Calculated properties

formula	symmetry	theory	density [g/cm³]	energy above competing phases [meV/atom]	cohesive energy [eV/atom]	states at Fermi level [per eV per atom]
NiHfTe	P4/nmm, tetragonal	GGA-PBE	9.41	265	4.93	0.63